Computed values

With DFT (LDA), we obtain for tetragonal K2MgSnS4 in I-42m, tetragonal a mean clamped-ion dielectric constant of 4.595, an isotropically averaged refractive index n(λ → ∞) of 2.144 and a refractive index difference n_e − n_o of 0.158.
Calculations on TiCoSi in P63mc with LAK yield an electronic density of states near the Fermi level (within about 0.2 eV) of 0.813 states/eV per atom.
With DFT-HSE06, we obtain for tetragonal LaPtSi3 in I4mm, tetragonal a formation energy per atom of -0.94 eV per atom.
Calculations on 9R-BaRuO3 in R-3m, rhombohedral (+5.4% shear strain between [1-100] and [11-20]) with DFT-PBEsol yield a lowest zone-centre optic mode frequency (negative when imaginary) of 51.16 cm⁻¹.
Calculations on monoclinic InGaAlSb3 in Cm, monoclinic with DFT-PBEsol yield a K_0 of 49 GPa.
With DFT-HSE06, we obtain for orthorhombic Mo4Ir3Pt in Cmm2, orthorhombic a volume per atom of 14.6 Å^3/atom.
With DFT-r2SCAN, we obtain for cubic LiMgPtP in F-43m, cubic (remark: without LO-TO splitting) a maximum zone-center phonon frequency (no LO-TO splitting) of 360 cm⁻¹.
With DFT-r2SCAN, we obtain for Rh2O3(II)-type In2O3 (+3% biaxial strain in the (001) plane) an energy relative to the unstrained structure of 20.04 meV/atom and a ⟨σ_∥⟩ (tension positive) of 8.380 GPa.